DFT results

Calculations on a neutral vacant Ti site in TiMo3 (space group Cmmm, no. 65) (simulation box of 36 atoms) with r²SCAN yield an average outward displacement of the defect's nearest neighbors of -0.088 Å and a maximum host-atom displacement Δr_max of 0.138 Å.